Calculated properties

Q: What does DFT-r2SCAN give for Ni5Ir intermetallic (C2/m, #12)?
A: The nearest neighbours (Ni–Ni) is 2.47 Å and the nearest neighbours (Ni–Ir) is 2.52 Å.

Task: estimate the DFT-r2SCAN result for LaScMg6 intermetallic (P4/mmm, #123).
Answer: states at the Fermi level per eV per atom of its element (La 5d) 2.18, states at the Fermi level per eV per atom of its element (La 4f) 0.11 and states at the Fermi level per eV per atom of its element (Sc 3d) 2.33